CsGdNiO3 in Cmcm was studied in hybrid DFT (HSE06), where its largest sphere-integrated Gd moment magnitude equals 6.87 Bohr magnetons and its largest sphere-integrated Ni moment magnitude equals 1.60 Bohr magnetons.
Within hybrid DFT (HSE06), Cs3Tl3CuBr8 in C2/m is found to have a largest sphere-integrated Cu moment magnitude of 0.58 Bohr magnetons.
ZnFe(PO4)2 in P21/m was studied in hybrid DFT (HSE06), where its largest sphere-integrated Fe moment magnitude equals 3.88 Bohr magnetons and its largest sphere-integrated O moment magnitude equals 0.12 Bohr magnetons.
Ti2VO2(PO4)2 in P2_1/c was studied in hybrid DFT (HSE06), where its largest sphere-integrated V moment magnitude equals 2.15 Bohr magnetons.
Within hybrid DFT (HSE06), Ti3V2Sb(PO4)6 in R3 is found to have a largest sphere-integrated V moment magnitude of 2.37 Bohr magnetons and a largest sphere-integrated Ti moment magnitude of 0.70 Bohr magnetons.
Within hybrid DFT (HSE06), RaCoPoO6 in C2 is found to have a largest sphere-integrated Co moment magnitude of 0.94 Bohr magnetons.
NaCu(IO3)3 in P-1 was studied in hybrid DFT (HSE06), where its largest sphere-integrated Cu moment magnitude equals 0.77 Bohr magnetons.
Within hybrid DFT (HSE06), CaCoF5 in C2/c is found to have a largest sphere-integrated Co moment magnitude of 3.17 Bohr magnetons and a largest sphere-integrated F moment magnitude of 0.15 Bohr magnetons.